diffusion of the Si self-interstitial along the coincidence interface of Si-terminated CoSi2(111) with two sheets of graphene (3 surface cells on 7 of graphene, rotated 10.9°, with graphene strained by 0.1% and 0.1%) was studied in rev-vdW-DF2 (remark: the same calculation in r2SCAN missed its lab check; an idealized interface; the defect's lowest form includes an antisite, and might come apart), where its segregation energy relative to the same defect in bulk CoSi2 (negative = favourable) equals -1.44 eV.